formula; space group; system; functional; smallest-magnitude principal value of the ¹⁴N hyperfine tensor [MHz]; intermediate-magnitude principal value of the ¹⁴N hyperfine tensor [MHz]; largest-magnitude principal value of the ¹⁴N hyperfine tensor [MHz]; part of the ¹⁴N hyperfine constant a_iso due to core-electron spin polarization [MHz]
beta-Si3N4; P63/m; Ge on Si's site next to a vacancy of Si, charge -1, spin 1/2, about C1 symmetry, nucleus: N with 2 Si at 1.69 Å, with the most spin; HSE06 hybrid DFT; -3.23; -4.57; 107; -36.4
GaN; -; point defect P_N, charge +1, spin 1/2, about C1 symmetry, nucleus: N with 4 Ga at 1.92 to 1.97 Å, 3.22 Å from the atom with the most spin; HSE06 hybrid DFT; 0.86; 0.91; 17.2; -5.55